DFT results

Calculations on ordered Sc$_{2}$Se$_{2.5}$S$_{0.5}$ (Pm) with DFT-r2SCAN yield a mean clamped-ion dielectric constant of 7.561 and a n$_{avg}$ (long-wavelength limit, mean over directions) of 2.750.
Calculations on Cu$_{2}$SiS$_{2}$Te (Imm2) (at 16 GPa) with DFT-r2SCAN (remark: doubtful) yield a mean clamped-ion dielectric constant of 9.192 and a n$_{avg}$ (long-wavelength limit, mean over directions) of 3.032.
Calculations on HgMg3TeSe3 (R3m) with DFT-PBEsol (remark: doubtful) yield a mean clamped-ion dielectric constant of 6.534 and a n$_{avg}$ (long-wavelength limit, mean over directions) of 2.556.
Calculations on CdZn$_{3}$Se$_{3}$Te (Pmm2) with DFT-PBEsol (remark: doubtful) yield a mean clamped-ion dielectric constant of 8.157 and a n$_{avg}$ (long-wavelength limit, mean over directions) of 2.856.
Calculations on Ga$_{2}$Al$_{2}$Te$_{5}$Se (P1) with DFT-PBEsol (remark: doubtful) yield a mean clamped-ion dielectric constant of 9.336 and a n$_{avg}$ (long-wavelength limit, mean over directions) of 3.055.
Calculations on Cs3AgBr4 (Pm-3m) with DFT (LDA) (remark: doubtful) yield a mean clamped-ion dielectric constant of 3.640 and a n$_{avg}$ (long-wavelength limit, mean over directions) of 1.908.
With DFT-PBEsol, we obtain for Cs$_{2}$K$_{2}$OI$_{2}$ (I4/mmm) a mean clamped-ion dielectric constant of 3.150 and a n$_{avg}$ (long-wavelength limit, mean over directions) of 1.775.
With r2SCAN+D3(BJ), we obtain for monoclinic Cd1 Mg3 S1 Se1 Te2 (No. 8) (at p = 2 GPa) a mean clamped-ion dielectric constant of 5.053 and a n$_{avg}$ (long-wavelength limit, mean over directions) of 2.248.
With DFT-PBEsol, we obtain for monoclinic Mg7CaSeSTe6 (#6) a mean clamped-ion dielectric constant of 5.308 and a n$_{avg}$ (long-wavelength limit, mean over directions) of 2.304.
Calculations on Ca3SbCl3 (Pm-3m) with DFT-PBEsol yield a mean clamped-ion dielectric constant of 4.745, a n$_{avg}$ (long-wavelength limit, mean over directions) of 2.178 and a double refraction (n$_{e}$ − n$_{o}$) of 0.000.
Calculations on NaLiTiTeO$_{6}$ (R3) with DFT-r2SCAN yield a mean clamped-ion dielectric constant of 3.663, a n$_{avg}$ (long-wavelength limit, mean over directions) of 1.914 and a double refraction (n$_{e}$ − n$_{o}$) of -0.360.
Calculations on ordered Mg$_{0.5}$Cd$_{0.5}$O (R3m) (at 4 GPa) with DFT-PBEsol (remark: doubtful) yield a mean clamped-ion dielectric constant of 4.728 and a n$_{avg}$ (long-wavelength limit, mean over directions) of 2.174.
Calculations on AGS (AgGaS$_{2}$) (C2/m) with r2SCAN+D3(BJ)-ATM yield a mean clamped-ion dielectric constant of 7.360 and a n$_{avg}$ (long-wavelength limit, mean over directions) of 2.713. As measured, AgGaS2 (chalcopyrite, I-42d) has an electronic permittivity of 5.7 and a refractive index of 2.32.
Calculations on AcLuO2Se (C2/m) with DFT-r2SCAN yield a mean clamped-ion dielectric constant of 5.107 and a n$_{avg}$ (long-wavelength limit, mean over directions) of 2.260.
Calculations on K4AuICl2 (P2/m) with DFT-PBEsol yield a mean clamped-ion dielectric constant of 2.964 and a n$_{avg}$ (long-wavelength limit, mean over directions) of 1.722.
With DFT-r2SCAN, we obtain for Ga$_{4}$AlAs$_{2}$N$_{3}$ (P1) (remark: doubtful) a mean clamped-ion dielectric constant of 8.387 and a n$_{avg}$ (long-wavelength limit, mean over directions) of 2.896.